Q: What does transition-state theory on rev-vdW-DF2//r²SCAN+rVV10 give for the reaction O-H* + MoO2Cl2 → O-MoO2Cl* + HCl at a full inhibitor layer of butanoic acid (bound by nPrCOOH + OH* → C4H7O2* + H2O; 3.4 per nm²), less one molecule per cell, on OH-terminated amorphous SiO$_2$ (4.1 OH nm⁻²) (1.45 nm² cell, gas at 10 Pa) (remark: not checked against measurements; one patch of a glass that a learned potential made; the slab has a lower form; with estimated vibrations)?
A: The Arrhenius activation energy of the reaction from the adsorbed state (400 °C) is 0.51 eV, the log10 of the rate constant of the reaction from the adsorbed state in s⁻¹ (400 °C) is 9.4, the log10 of the reverse rate constant in s⁻¹ (400 °C) is 11.7 and the log10 of the reaction probability per collision (400 °C) is -3.9.